Computed values

PBEsol predicts that interstitial C at the coincidence interface of Al3Sc(111) with Si-terminated 3C-SiC(111) (areal solute density 1/1.16 nm⁻², commensurate 4:13 surface cells, θ = 13.9°, ε(SiC) = 4.1%, 4.1%) (remark: not checked against measurements; an idealized interface, with no sites tried inside the SiC) has a segregation energy from an interstitial site in bulk Al3Sc (negative if bound) (most stable site) of -0.48 eV.